Simulation summary

MACE-MPA-0 (machine-learned potential) run on FeCoAl2 in I4/mmm finished: relative energy taking the P4/mmm atomic ordering with 33% unlike-species pairs as zero = 10.20 meV atom⁻¹
MACE-MPA-0 (machine-learned potential) run on Zr2MnRh in Cmmm finished: relative energy taking the P4/mmm atomic ordering with 33% unlike-species pairs as zero = 17.59 meV atom⁻¹
r2SCAN meta-GGA run on AlSr2NbO6 in I4/mmm, P4/mmm chemical order, 100% hetero-pairs finished: relative energy taking the P4/mmm atomic ordering with 33% unlike-species pairs as zero = -61.48 meV atom⁻¹
MACE-MPA-0 (machine-learned potential) run on Zr2MnCu in P4/mmm, P4/mmm order with 67% unlike pairs finished: relative energy taking the P4/mmm atomic ordering with 33% unlike-species pairs as zero = 54.12 meV atom⁻¹